Calculated properties

hcp Os(0001) on top of monoclinic As2S3(010) by r2SCAN+rVV10 -> shortest interatomic distance across the interface 2.26 Å, interfacial dipole energy 0.430 eV